* tetragonal MnCo2Al3 (space group P4/mmm): PBEsol B0 175 GPa
* trigonal BaIrPtO6 (space group P312): PBEsol (remark: doubtful) B0 93 GPa
* hexagonal HfRh3Ge2 (space group P63/mmc): PBEsol B0 212 GPa
* CoGa2Al6 (space group Immm): PBEsol B0 86 GPa
* hexagonal ScIrSn (space group P-62m): PBEsol B0 121 GPa
* rhombohedral FeCo2Ni2 (space group R3m): PBEsol B0 208 GPa
* tetragonal Mg4Zr5 (space group I4/mmm): PBEsol B0 69 GPa
* orthorhombic Ti3Ir2CuGaAl2 (space group Amm2): PBEsol B0 178 GPa
* monoclinic MgZn5STe4Se (space group Pm): SevenNet-l3i5+D3(BJ) (machine-learned potential) B0 54 GPa
* monoclinic Ni8Cu3 (space group C2/m): MACE-MPA-0 (machine-learned potential) B0 177 GPa
* orthorhombic YIrZn (space group Cmcm): PET-OMAD-S (machine-learned potential) B0 120 GPa
* monoclinic Hf3Zr3Zn2O2 (space group Cm): MACE-MPA-0 (machine-learned potential) B0 156 GPa
* tetragonal ZrPdAg (space group I4mm): MACE-MPA-0 (machine-learned potential) B0 135 GPa
* Sn2SiGe4C (space group Pm): PET-OMat-S (machine-learned potential) B0 61 GPa
* Rb4Zn2PbSn (space group Amm2): PBEsol B0 14 GPa
* monoclinic Au4Ag3Cd2 (space group C2/m): SevenNet-l3i5 (machine-learned potential) B0 100 GPa